Calculated properties

| Compound | Case | Functional | Remark | ΔE relative to on-surface N [eV] |
|---|---|---|---|---|
| N absorbed interstitially beneath the Si/Ti mixed-terminated (131) surface of C54-type TiSi₂ | axes a < b < c, the most weakly bound atom of an adsorbed layer of 9.5 N atoms/nm² (7 per cell), with the others left on the surface, most stable site 2.15 to 4.3 Å deep | RPBE on rescaled rev-vdW-DF2 geometries | the same calculation in rev-vdW-DF2 missed its lab check on pure metals; the layer reconstructs the surface, and other reconstructions may be lower | 1.69 |
| subsurface N interstitial at the Rh(211) stepped surface | nitrogen overlayer of 5.6 atoms/nm² (4 per cell), most loosely bound atom at its most stable interstitial site within a depth of 2.15 Å, others left adsorbed | RPBE on rescaled rev-vdW-DF2 geometries | the same calculation in rev-vdW-DF2 missed its lab check on pure metals; reference state: metastable, as a structure with two adatoms bonded lies lower | 0.73 |